Computed values

CaMgY2Au4 intermetallic (R-3m), Cd atom occupying a Ca lattice site, substitution level 1/4; DFT (r2SCAN); electronic DOS in a window of about ±0.4 eV centered on the Fermi energy 0.507 states/eV per atom
LaNi3GaB (lanthanum nickel gallium boride) (P-31m), neutral B-on-Ni antisite defect, 36-atom host supercell; DFT (PBEsol); electronic DOS in a window of about ±0.4 eV centered on the Fermi energy 0.636 states/eV per atom
CuMn2S4 (copper manganese sulfide) (I41/amd), Ge atom occupying a Mn lattice site, substitution level 1/8; DFT (PBEsol); electronic DOS in a window of about ±0.4 eV centered on the Fermi energy 0.425 states/eV per atom; DOS spin polarization near EF -64.86 %; M_tot per cell 16.98 Bohr magnetons; maximum spin magnetic moment on a single atom 2.404 Bohr magnetons
Al27Cu2Ni16 intermetallic (Cm), intermediate defect pair; DFT (PBEsol); electronic DOS in a window of about ±0.4 eV centered on the Fermi energy 0.256 states/eV per atom; pair interaction energy (negative = attractive) -0.001 eV
CaIrAl5Ga intermetallic (P4mm); SCAN+rVV10; electronic DOS in a window of about ±0.4 eV centered on the Fermi energy 0.327 states/eV per atom
PdPt3P2Te6 (C2/m); DFT (PBEsol); electronic DOS in a window of about ±0.4 eV centered on the Fermi energy 0.349 states/eV per atom; Pd2PTe3–Pt2PTe3 mixing energy (P-3m1 endmembers as reference) 3.787 meV per atom
Hf5ZrN6 (hafnium zirconium nitride) (Cm), neutral C at an interstitial site, 36-atom host supercell; DFT (PBEsol); electronic DOS in a window of about ±0.4 eV centered on the Fermi energy 0.244 states/eV per atom
AgZnIn intermetallic (P3m1), Sn atom occupying an In lattice site, substitution level 1/9; HISS; electronic DOS in a window of about ±0.4 eV centered on the Fermi energy 0.280 states/eV per atom
4H-Ag (P63/mmc), Mg substituting for Ag (site 1 of 2), 1 in 48; DFT-LDA; electronic DOS in a window of about ±0.4 eV centered on the Fermi energy 0.265 states/eV per atom
WAl5 intermetallic (P6322); vdW-DF-C09; electronic DOS in a window of about ±0.4 eV centered on the Fermi energy 0.186 states/eV per atom
Ca2Ir3Si (calcium iridium silicide) (R-3m), As atom occupying a Si lattice site, substitution level 1/4; DFT-LDA; electronic DOS in a window of about ±0.4 eV centered on the Fermi energy 0.627 states/eV per atom
B2 Mo0.5W0.5, Pb atom occupying a Mo lattice site, with 25% lead; DFT-LDA; electronic DOS in a window of about ±0.4 eV centered on the Fermi energy 0.921 states/eV per atom